{"formula": "reaction IrH(PF3)4(g) + 5/2 (CH3)2NNH2(g) → Ir(s) + 2 HN(CH3)2(g) + 4 PF3(g) + HCN(g) + 2 NH3(g)", "xc": "r2SCAN+rVV10//rev-vdW-DF2", "remark": "this method missed its lab check, putting depositions too far uphill", "electronic energy of reaction [eV]": 1.48, "thermodynamic driving force as ΔG of reaction at 200 °C, each gas at 1 bar [eV]": -3.09, "thermodynamic driving force as ΔG of reaction at 300 °C, each gas at 1 bar [eV]": -3.97, "thermodynamic driving force as ΔG of reaction at 400 °C, each gas at 1 bar [eV]": -4.84}
{"formula": "reaction Co(acac)3(g) + SiH4(g) → CoSi(s) + 9/4 CH3CHCHC(CH3)O(g) + 15/4 CO(g) + 7/2 H2(g)", "case": "acac: acetylacetonate", "xc": "rev-vdW-DF2", "remark": "this method missed its lab check, putting depositions too far uphill", "electronic energy of reaction [eV]": 5.11, "thermodynamic driving force as ΔG of reaction at 200 °C, each gas at 1 bar [eV]": -1.20, "thermodynamic driving force as ΔG of reaction at 300 °C, each gas at 1 bar [eV]": -2.35, "thermodynamic driving force as ΔG of reaction at 400 °C, each gas at 1 bar [eV]": -3.50}